According to r2SCAN, cubic Hf3Ge (Pm-3n, #223) has a V/N of 19.9 Å³/atom.